Calculated properties

Pt4S2Se3Te3, Br_{Te} defect (site 1 of 3) in a sheet, 1 out of 6 / r2SCAN+D3(BJ) / substitution energy E_sub 0.0 eV
NbRu2Al in Fm-3m / HSE06 hybrid DFT / density of states N(E) averaged over approximately EF ± 0.4 eV 0.025 states/eV per atom
chalcopyrite AgInS2 in I-42d, Sc substituting for In, 1 in 8 / rev-vdW-DF2 (remark: doubtful: it includes the strain energy of another functional's geometry) / substitution energy E_sub -2.9 eV
Rb4OBr2 (100) in I4/mmm, 5.4-Å-thick slab / HSE06 hybrid DFT / computed minimum direct band gap 1.894 eV
ordered GeS0.5Te0.5 (010) in P21/m, 10.0-Å-thick slab / HISS / conduction band minimum below the vacuum level 3.9 eV
tetragonal yttrium niobate (101), 9.3-Å-thick slab / vdW-DF2 / conduction band minimum below the vacuum level 2.3 eV
RuRh2Co in P4/mmm, (110) surface, 3.7 Å film / GGA-PBEsol / E_surf 2.9 J/m^2
MgFeRhPt (110) in F-43m, 6.4-Å-thick slab / GGA-PBEsol / E_surf 1.7 J/m^2